Computed values

When the HfTi2N3 (1 1 0) surface [I4/mmm] (8.7 Å film) is calculated with vdW-DF-cx (remark: doubtful: it includes the strain energy of another functional's geometry), the surface formation energy is 1.8 J/m². When the Ta4V (0 1 0) surface [Fmmm] (6.9 Å film) is calculated with PBEsol, the surface formation energy is 2.6 J/m². When the SnSeS (1 1 0) surface [Imma] (5.4 Å film) is calculated with PET-MAD-S 1.6 (machine-learned potential), the surface formation energy is 0.3 J/m². When the trigonal tellurium (10-11) surface [P3121] (19.2 Å film) is calculated with PBE (remark: doubtful: it includes the strain energy of another functional's geometry), the surface formation energy is 0.3 J/m². We ran PBEsol on the ordered Mg0.5Zn0.5O (11-20) surface [P3m1] (6.5 Å film) and found that its surface formation energy is 1.2 J/m². When the AgAl (10-10) surface [R-3m] (6.7 Å film) is calculated with EAM (force field), the surface formation energy is 1.1 J/m². When the Nb2W2Mo (1 0 0) surface [C2/m] (12.9 Å film) is calculated with PBEsol (remark: doubtful: it includes the strain energy of another functional's geometry), the surface formation energy is 3.1 J/m². In the lab, Ti (P63/mmc) shows a mean surface energy of 1.7 J/m². When the fcc titanium (0 0 1) surface (12.3 Å film) is calculated with MEAM (force field), the surface formation energy is 2.2 J/m². We ran PBE on the (11-20) surface of Ga2NAs [P3m1] (5.4 Å film) and found that its surface formation energy is 0.3 J/m². When the (10-10) surface of AlInO3 [P63/mmc] (8.5 Å film) is calculated with r²SCAN, the surface formation energy is 1.1 J/m². When the ordered AlP0.5As0.5 (11-20) surface [R3m] (9.9 Å film) is calculated with revTPSS (remark: doubtful: it includes the strain energy of another functional's geometry), the surface formation energy is 0.8 J/m². We ran rVV10 on the NbMo2 (0001) surface [P-3m1] (8.4 Å film) (remark: doubtful: it includes the strain energy of another functional's geometry) and found that its surface formation energy is 3.4 J/m². We ran LDA on the ordered In0.75Ga0.25Te (1 0 0) surface [I-42m] (16.4 Å film) and found that its surface formation energy is 0.3 J/m². We ran PET-MAD-S 1.6 (machine-learned potential) on the (0 0 1) surface of stolzite (lead tungstate) (8.9 Å film) and found that its surface formation energy is 0.4 J/m². We ran PET-OMat-S (machine-learned potential) on the BeZn2S2Se (11-20) surface [P3m1] (3.7 Å film) and found that its surface formation energy is 0.2 J/m². We ran r2SCAN+rVV10 on the GaAl2Sb3 (11-20) surface [P3m1] (6.5 Å film) (remark: doubtful: it includes the strain energy of another functional's geometry) and found that its surface formation energy is 0.8 J/m².